Calculations on RhGeO4 (space group I41md) with DFT (r2SCAN) yield a bulk modulus of 258 GPa.

Calculations on Ir2Pt3 (space group R-3m) with DFT (r2SCAN) yield a bulk modulus of 306 GPa.

Calculations on Ba3Rh2WO9 (space group P63/mmc) with DFT (r2SCAN) yield a bulk modulus of 144 GPa.

Calculations on Zn(IO3)2·2H2O (space group P-1) with r2SCAN+rVV10 yield a bulk modulus of 37 GPa.

Calculations on Y5PdTe4 (space group I4/m) with r2SCAN+rVV10 yield a bulk modulus of 60 GPa.

Calculations on Tl2RuCl6 (space group I4/mmm) with r2SCAN+rVV10 yield a bulk modulus of 25 GPa.

Calculations on Ba3CrNb2O9 (space group P-3m1) with r2SCAN+U yield a bulk modulus of 174 GPa.

With DFT (r2SCAN), we obtain for HfFeRuGe (space group F-43m) a bulk modulus of 220 GPa.

Calculations on Na3AlH6 (space group Fm-3m) with DFT (r2SCAN) yield a bulk modulus of 32 GPa.

Calculations on YPdAl4Ge2 (space group R-3m) with DFT (r2SCAN) yield a bulk modulus of 92 GPa.

Calculations on perovskite-type TbRh3B with DFT (r2SCAN) yield a bulk modulus of 195 GPa.

Calculations on Y2Cu6Al (space group P-3m1) with DFT (r2SCAN) yield a bulk modulus of 105 GPa.

With DFT (r2SCAN), we obtain for Cr4TiSe8 (space group P-3m1) a bulk modulus of 49 GPa.

Calculations on ordered W0.25Mo0.75SeS (space group P-6m2) with r2SCAN+rVV10 yield a bulk modulus of 55 GPa.

Calculations on La3GaO (space group C2/m) with r2SCAN+rVV10 yield a bulk modulus of 37 GPa.

With DFT (r2SCAN), we obtain for BaHg2 (space group P6/mmm) a bulk modulus of 27 GPa.